compound & symmetry & functional & DOS within ~0.2 eV of E$_F$ [states/eV per atom] \\
\hline
B2 Ru3 Y1 & P6/mmm, No. 191 & GGA-PBEsol & 0.601 \\